DFT results

| Crystal | Space group | System | Functional | Remark | Result |
|---|---|---|---|---|---|
| ordered Mg$_{0.5}$Cd$_{0.5}$Se | Amm2, #38 | - | hybrid DFT (HSE06) | - | lattice parameter along the a axis 4.433 Å; b 8.921 Å; length of lattice vector c 11.80 Å; calculated density 4.196 g/cm³; nearest-neighbor distance averaged over all atoms 2.596 Å; shortest Cd nearest-neighbour distance 2.642 Å |
| Ta$_2$Re intermetallic | I4/mmm, #139 | - | MS-PBEl | - | density of states within about 0.2 eV of the Fermi energy 0.350 states/eV per atom; average Fermi velocity 7.765 10⁵ m/s |
| Pd9InPb2 | P-3m1 | - | DFT (PBEsol) | - | formation energy from the elements -0.34 eV per atom |
| ordered Ta$_{0.75}$Nb$_{0.25}$Co$_2$Ga | Pm$\bar{3}$m, #221 | AFM stacking of FM (001) layers | DFT (PBEsol) | doubtful: the cells may differ in a second way, such as a distortion that only some of them made, so their differences needn't come from the stated change | density of states within about 0.4 eV of the Fermi energy 0.713 states/eV per atom; total energy with respect to the ferromagnetically initialised solution 11.62 meV per Co atom |
| antifluorite dimagnesium carbide | - | uniaxial strain ∥ [111]: +1% | SCAN+rVV10 | - | volume per atom 13.2 Å^3/atom |
| Y4SiO8 | C2/m | - | DFT (r2SCAN) | - | electron band mass 0.57 m₀ |
| Au$_2$CuIn intermetallic | I$\bar{4}$m2, #119 | - | HISS | - | density of states within about 0.2 eV of the Fermi energy 0.234 states/eV per atom; average Fermi velocity 12.92 10⁵ m/s |
| VAu intermetallic | R$\bar{3}$m, #166 | - | DFT (r2SCAN) | - | K$_0$ 189 GPa |
| C$_2$H$_6$Zn | P2$_1$/c, #14 | - | HSE06+D3 | doubtful | electron band mass 1.35 m₀ |
| Ag2AuSb4 | C2/m | +1% biaxial strain in the (001) plane | hybrid DFT (HSE06) | - | calculated E$_g$ 0.00 eV |
| Hg7Al | Fm-3m | - | DFT (PBEsol) | - | volume per atom 22.5 Å^3/atom |
| SnGe$_5$Se$_{12}$ | C2, #5 | - | DFT (PBEsol) | - | volume per atom 29.4 Å^3/atom |